{"formula": "ZnSe:Li ([Li] = 10^18 cm⁻³, growth temperature 1000 °C, anion share 1)", "xc": "Our DFT code (r²SCAN)", "remark": "in holes, at the solubility limit", "log₁₀ of the upper limit on doping in cm⁻³": 20.19}
{"formula": "PtBe2", "sg": "Fd-3m", "case": "(211) surface", "xc": "DFT (PBE)", "surface energy σ [J/m2]": 1.76}
{"formula": "ThZnPN", "sg": "R-3m", "xc": "r²SCAN+rVV10", "formation enthalpy [eV/atom]": -1.37}
{"formula": "HoPdGe(021) surface", "sg": "Imm2", "xc": "r2SCAN meta-GGA", "surface energy σ [J/m2]": 1.44}
{"formula": "MgBeC", "sg": "P4/nmm", "xc": "TASK", "calculated min. direct gap minus Eg (TASK mGGA) [eV]": 0.28}
{"formula": "tellurium in a 2-micron silicon layer with a doping density of 5×10^14 cm^-3", "xc": "VASP (PBE, one k-point)", "energy of the first level measured from the valence-band edge [eV]": 0.506, "depth of the last level below the conduction band edge [eV]": 0.382, "log₁₀ of the dark current density J_dark [A/cm²]": -16.5}
{"formula": "CuI, doped with 10^19.25 cm⁻³ Se, grown at 350 °C with anion share 0.69", "xc": "VASP (PBEsol with hybrid band edges)", "log10 of the p-type carrier density in 1/cm³": 18.94, "log10 of the compensating charge density in cm⁻³": 19.01, "decimal logarithm of the solubility in atoms per cubic centimetre": 17.27, "supersaturation expressed as a chemical potential difference [eV]": 0.128}
{"formula": "Mg2Ni3Si", "sg": "R-3m", "case": "(10-11) surface, another cut, no spin", "xc": "r2SCAN meta-GGA", "surface energy σ [J/m2]": 1.92}
{"formula": "CaMgBe4As4", "sg": "P-3m1", "xc": "r²SCAN+rVV10", "mean atomic volume [Å3/atom]": 16.6}
{"formula": "c-BN with 10^17 cm⁻³ of Be incorporated during growth at 1100 °C and anion share 0.5", "xc": "Our DFT code (r²SCAN)", "log10 of the p-type carrier density in 1/cm³": 16.63, "acceptor transition level relative to the VBM [eV]": 0.174, "supersaturation expressed as a chemical potential difference [eV]": -0.350}
{"formula": "900 °C-grown GaP + 45% GaAs alloy (anion share 0.5, Be dopant at 10^18.8 atoms/cm³)", "xc": "VASP (PBEsol with hybrid band edges)", "log10 of the p-type carrier density in 1/cm³": 18.80, "log10 of the compensating charge density in cm⁻³": 15.77, "supersaturation expressed as a chemical potential difference [eV]": -0.427}
{"formula": "LaScPt", "sg": "I4/mmm", "xc": "BEEF-vdW", "mean atomic volume [Å3/atom]": 25.3}